Formula & Case & Method & Remark & Zero-field splitting D (spin-spin part only) [MHz] & Size of the zero-field splitting E (spin-spin part only) [MHz] \\
\hline
cubic diamond (C) & V$_{C}$–Mg$_{C}$, q = +1, S = 3/2, ~C_2h & DD-PBE0 on HSE06 geometries & such values missed their lab check; a state with opposed spins is lower; the ground state is unsure; not corrected for spin contamination; values under 150 MHz may be the supercell's & -744 & 75 \\